| formula | space group | case | functional | remark | result |
|---|---|---|---|---|---|
| Ag2MgSnS4 | I-4 | electrons | r2SCAN + spin-orbit coupling | - | S at carrier concentration 1e+18 cm⁻³ and T = 300 K -295 μV/K; S at carrier concentration 1e+19 cm⁻³ and T = 300 K -123 μV/K; S at carrier concentration 1e+20 cm⁻³ and T = 300 K -34 μV/K |
| witherite (BaCO3) | Pnma | holes | r2SCAN + spin-orbit coupling | - | S at carrier concentration 1e+18 cm⁻³ and T = 300 K 720 μV/K; S at carrier concentration 1e+19 cm⁻³ and T = 300 K 521 μV/K; S at carrier concentration 1e+20 cm⁻³ and T = 300 K 324 μV/K; S at carrier concentration 1e+21 cm⁻³ and T = 300 K 135 μV/K |
| arsenopyrite FeAsS | - | valence-band holes | r2SCAN + spin-orbit coupling | The undoped crystal's own electrons and holes change the coefficient by 10 μV/K or more up to 10¹⁸ per cm³ at 600 K and up to 10²⁰ at 900 K, and the second set's often at heavier doping and lower temperature too. Those values, of which some even have their sign reversed, hang on the gap, and on giving electrons and holes the same relaxation time. r2SCAN usually makes a gap too narrow | S at carrier concentration 1e+18 cm⁻³ and T = 300 K 755 μV/K; S at carrier concentration 1e+19 cm⁻³ and T = 300 K 557 μV/K; S at carrier concentration 1e+20 cm⁻³ and T = 300 K 360 μV/K; S at carrier concentration 1e+21 cm⁻³ and T = 300 K 172 μV/K |
| NbInCa2O6 | P21/c | valence-band holes | HSE06 + spin-orbit coupling | - | S at carrier concentration 1e+18 cm⁻³ and T = 300 K 789 μV/K; S at carrier concentration 1e+19 cm⁻³ and T = 300 K 590 μV/K; S at carrier concentration 1e+20 cm⁻³ and T = 300 K 392 μV/K; S at carrier concentration 1e+21 cm⁻³ and T = 300 K 195 μV/K |
| Ba3Si2B6O16 | P-1 | free carriers (electrons) | r2SCAN + spin-orbit coupling | - | S at carrier concentration 1e+18 cm⁻³ and T = 300 K -431 μV/K; S at carrier concentration 1e+19 cm⁻³ and T = 300 K -238 μV/K; S at carrier concentration 1e+20 cm⁻³ and T = 300 K -83 μV/K; S at carrier concentration 1e+21 cm⁻³ and T = 300 K -21 μV/K |
| bulk Janus 2H-MoSeS | - | free carriers (electrons) | HSE06 + spin-orbit coupling | - | S at carrier concentration 1e+18 cm⁻³ and T = 300 K -594 μV/K; S at carrier concentration 1e+19 cm⁻³ and T = 300 K -398 μV/K; S at carrier concentration 1e+20 cm⁻³ and T = 300 K -215 μV/K; S at carrier concentration 1e+21 cm⁻³ and T = 300 K -86 μV/K |
| Sr2P2S6 | P21/c | valence-band holes | HSE06 + spin-orbit coupling | - | S at carrier concentration 1e+18 cm⁻³ and T = 300 K 667 μV/K; S at carrier concentration 1e+19 cm⁻³ and T = 300 K 469 μV/K; S at carrier concentration 1e+20 cm⁻³ and T = 300 K 272 μV/K; S at carrier concentration 1e+21 cm⁻³ and T = 300 K 94 μV/K |
| C3H8CaNO7P | P21 | valence-band holes | r2SCAN + spin-orbit coupling | The holes are so heavy that they may hop rather than move in bands, which the calculation assumes | S at carrier concentration 1e+18 cm⁻³ and T = 300 K 752 μV/K; S at carrier concentration 1e+19 cm⁻³ and T = 300 K 553 μV/K; S at carrier concentration 1e+20 cm⁻³ and T = 300 K 354 μV/K; S at carrier concentration 1e+21 cm⁻³ and T = 300 K 154 μV/K |